Calculated properties

## amorphous form of InGaZnO4, Ga atom (with a share of the trapped electrons; neighbours O at 1.88, 1.89 and 1.90 Å; nearest metal Ga at 2.60 Å; 1.56 Å from the defect) at an O vacancy (charge 0; the missing O was bonded to 2 Ga and 1 Zn; nearest metals Ga at 1.6 Å, Ga at 1.6 Å, Zn at 2.0 Å, Zn at 3.8 Å and In at 3.8 Å)
DFT-r2SCAN results
remark: not checked against measurements; a learned potential made the glass; with the core hole its sign may differ
Ga 1s BE shift (initial state only) vs. mean Ga BE of the defect-free film: 0.52 eV
Ga 1s BE shift (initial state only, same atom, defective minus pristine): 0.42 eV